Calculated properties

We ran DFT (PBEsol) on the (001) surface of AgBaI₃ [C2/m] (film 5.1 angstroms in thickness) and found that its E_vac − E_CBM is 2.83 eV. We ran DFT-LDA on the (001) surface of Ga₂CoTi [Cmcm] (film 9.2 angstroms in thickness) and found that its near-Fermi-level density of states (DOS, window half-width ≈ 0.2 eV) is 0.496 states/eV per atom. We ran DFT (PBEsol) on Si_Al in AlRu₄Sc₂Mg [P4/mmm] (substituted fraction x = 1/4) and found that its near-Fermi-level density of states (DOS, window half-width ≈ 0.4 eV) is 0.960 states/eV per atom. When the (100) surface of ZnMg₄Se₅ [I4̄m2] (film 6.2 angstroms in thickness) is calculated with DFT (r2SCAN), the E_vac − E_CBM is 3.26 eV. We ran r²SCAN+rVV10 on the (101) surface of NiPt₄Co [P4/mmm] (film 10.5 angstroms in thickness) and found that its near-Fermi-level density of states (DOS, window half-width ≈ 0.2 eV) is 0.756 states/eV per atom, its DOS spin polarization near EF is -44.06 % and its maximum local spin moment is 2.289 μB. When Zn_Au in SnAuZr₄C₂ [P6̄m2] (substituted fraction x = 1/4) is calculated with r²SCAN+SOC, the near-Fermi-level density of states (DOS, window half-width ≈ 0.4 eV) is 0.482 states/eV per atom. When the (100) surface of Ag2AlBO4 [I-4] (9.6 Å film) is calculated with DFT (PBEsol), the surface energy is 1.37 J/m^2. When Mn_V in a sheet of VTe₄ (substituted fraction x = 1/4) is calculated with HISS (remark: doubtful: this k-mesh is coarse for a metal), the work function is 5.49 eV.